When MnSc2NpO8 (Cmmm, no. 65) is calculated with r2SCAN, the distance to the next valence band of its spin is 0.04 eV. We ran r2SCAN on Ca2NiRhSn4 (Amm2, no. 38) and found that its permittivity at 633 nm (ε1) is 1.6 and its permittivity at 633 nm (ε2) is 15.